Computed values

r2SCAN-D4//ωB97X-D3(BJ) run on the gas-phase dissociation Mo(NCMe)2 → Mo(NCMe) + MeCN, NCMe: acetonitrile (remark: not checked against measurements) finished: BDE at 0 K = 1.91 eV
r2SCAN-D4//ωB97X-D3(BJ) run on the gas-phase dissociation MnCp(CO)2(PF3) → MnCp(CO)(PF3) + CO (remark: not checked against measurements; the double hybrid and the other functionals disagree; a ground state's spin is unsure) finished: BDE at 0 K = 2.57 eV
r2SCAN-D4//ωB97X-D3(BJ) run on gas-phase dissociation BMe2(CH2SiMe3) → BMe2 + CH2SiMe3 (remark: not checked against measurements) finished: BDE at 0 K = 4.16 eV
CCSD(T)//ωB97X-D3(BJ) run on the gas-phase dissociation SbMe2(OiPr) → SbMe(OiPr) + CH3 (remark: not checked against measurements) finished: BDE at 0 K = 2.51 eV